Ti4SiN3 [R-3m], (01-18) surface plane
functional: DFT-r2SCAN
E_surf: 1.59 J/m²

PbBi2MgTi2O9 [P3c1]
functional: DFT-HSE06
calculated energy gap: 3.76 eV

ThCu2P2 [P-3m1], (10-11) surface plane
functional: DFT-r2SCAN
E_surf: 0.70 J/m²

ThB2C [Pmma], spin-orbit: if heavy
functional: the Boltzmann equation for a metal (on r2SCAN's electron-phonon coupling, with PBEsol's spin-orbit correction)
phonon-limited electrical resistivity at 300 K (r2SCAN, including any spin-orbit correction): 17.20 μΩ·cm
ρ_ph(300 K) along the best-conducting direction (r2SCAN, SOC-corrected where applicable): 13.28 μΩ·cm
ρ_max/ρ_min over directions (r2SCAN, SOC-corrected where applicable): 1.65
electron mean free path λ at 300 K (r2SCAN, with any SOC correction): 14.5 nm
Drude scattering time τ at 300 K: 20.6 fs
line resistivity at 8 nm linewidth and 300 K (square cross-section, r2SCAN with any spin-orbit coupling correction): 28.0 μΩ·cm

Mg2Cu3Zn [P4332]
functional: DFT-r2SCAN
calculated energy gap: 0.00 eV

lithiated spinel LiTiO2
functional: r2SCAN, for the best-conducting or the mean polarisation
remark: above a zero of ε1 at 0.39 eV that is too damped to count
lowest plasmon energy for the most conductive or the average polarisation: 2.13 eV

ZnTeSe2 [I-43m]
functional: DFT-r2SCAN
calculated energy gap: 0.71 eV

YCu3S3 [R-3]
functional: DFT-r2SCAN
density: 5.10 g/cc
formation energy ΔE_cp relative to the most competing phases: -3 meV/atom
energy of cohesion: 4.54 eV/atom
experiment: YCu3S3 (trigonal, P-3): density 4.7 g/cm³ (pycnometric)

double perovskite La2NiMnO6 [P21/c]
functional: r2SCAN+U, without spin-orbit coupling, over all directions
average electron effective mass: 1.30 m_0

GaVO4 [P-1]
functional: DFT-r2SCAN
modulus of rigidity: 83 GPa
E-modulus: 213 GPa

GdZr2Ni2RuSb3 [P3m1], temperature: 300
functional: Boltzmann equation in r2SCAN
r2SCAN BTE mode-averaged phonon linewidth normalized by frequency at 300 K: 0.64 %
coherence fraction κ_C/(κ_P + κ_C) at 300 K from r2SCAN BTE calculations: 2.01 %

GeSiB38As38 [P3], (11-20) surface plane
functional: DFT-r2SCAN
remark: may be polar
E_surf: 1.75 J/m²

BaSnO2 [P21/c]
functional: DFT-HSE06
hole Fermi surface complexity factor (HSE06): 2.8
m_h* in the lightest direction (HSE06): 0.50 m_0
HSE06-calculated hole mass m_h along the highest-mass direction: 4.64 m_0
smallest HSE06 direct gap between the top two valence bands near the band edge: 0.00 eV
assured p-type complexity factor at the HSE06 level: 2.8
assured m*_DOS,h (HSE06): 1.66 m_0

Nb2O3F3 [P2]
functional: DFT-HSE06
remark: the magnetic order is undecided
net spin moment: 0.00 Bohr magnetons per atom

NiSi3P4 [Pmn21]
functional: DFT-r2SCAN
calculated energy gap: 0.35 eV

Ag2Sn2Ge3P6 [I-42m]
functional: DFT-r2SCAN
cell volume per atom: 21.9 Å³/atom